Formula & Symmetry & Method & Calculated band gap [eV] \\
\hline
CaP4 & P21/c & GLLB-SC & 1.2 \\